Computed values

AuGaSe2 (Pna21), (010) surface, 8.5 Å film by r²SCAN => ionization potential 5.91 eV
monoclinic NaAuSe2 (P21/c), (010) face, 4.2 Å slab by PBEsol => ionization potential 4.77 eV
pyrite-type iron ditelluride (Pa-3), (001) face, 6.2 Å slab by r²SCAN => ionization potential 4.88 eV
rhombohedral PbSnSe2 (R-3m), (11-20) face, 6.4 Å slab by LDA => ionization potential 4.43 eV